formula  space group  system  functional  remark  result
4H-SiC  P6_3mc, #186  point defect B_{i}, μ_tot(q = +1) = 0 μB, μ_tot(q = 0) = 1 μB, q = +1 in a metastable atomic configuration  HSE06 + one-dimensional multiphonon theory  one charge is never the lowest (negative U); other routes probably dominate; such values missed their lab check badly, and real capture can be far faster  direct NMP electron capture cross section, 300 K, charge state +1 5.1e-17 cm²; direct NMP electron capture cross section, 150 K, charge state +1 7.1e-17 cm²; direct NMP electron capture cross section, 450 K, charge state +1 5.5e-17 cm²; electron capture coefficient C_n at 300 K by direct multiphonon capture, initial charge state +1 1e-09 cm³/s; E_σ for electron capture near 300 K, initial charge state q = +1 0.00 eV
β-Si3N4  -  point defect Re_{Si}, net magnetization 2 μB (q = +1), 1 μB (q = 0)  HSE06 + one-dimensional multiphonon theory  other routes probably dominate; such values missed their lab check badly, and real capture can be far faster  direct NMP hole capture cross section, 300 K, charge state 0 7.6e-22 cm²; direct NMP hole capture cross section, 150 K, charge state 0 3.8e-22 cm²; direct NMP hole capture cross section, 450 K, charge state 0 2.1e-21 cm²; direct multiphonon hole capture coefficient at 300 K for the defect in charge state 0 8.8e-15 cm³/s; E_a(σ_p) near 300 K, q = 0 before capture 0.05 eV
monoclinic HfO2  -  point defect V_{O}, on O bonded to 4 Hf at 2.20 Å on average, magnetization 1 μB per cell at charge +1 and 0 μB per cell at charge 0, not the lowest-energy form at charge +1  HSE06 + one-dimensional multiphonon theory  other routes probably dominate; such values missed their lab check badly, and real capture can be far faster  direct NMP electron capture cross section, 300 K, charge state +1 6.5e-17 cm²; direct NMP electron capture cross section, 150 K, charge state +1 2.7e-17 cm²; direct NMP electron capture cross section, 450 K, charge state +1 1.7e-16 cm²; electron capture coefficient C_n at 300 K by direct multiphonon capture, initial charge state +1 6.1e-10 cm³/s; E_σ for electron capture near 300 K, initial charge state q = +1 0.05 eV
wurtzite GaN  P63mc  interstitial W, net spin 1 μB at charge +3 and 2 μB at charge +2, in a metastable form at charge +3  HSE06 + one-dimensional multiphonon theory  the carrier changes its orbital on the way; other routes probably dominate; depends on where the coupling is taken; such values missed their lab check badly, and real capture can be far faster  direct NMP electron capture cross section, 300 K, charge state +3 1.3e-21 cm²; direct NMP electron capture cross section, 150 K, charge state +3 2.4e-22 cm²; direct NMP electron capture cross section, 450 K, charge state +3 7.7e-21 cm²; electron capture coefficient C_n at 300 K by direct multiphonon capture, initial charge state +3 3.5e-14 cm³/s; E_σ for electron capture near 300 K, initial charge state q = +3 0.10 eV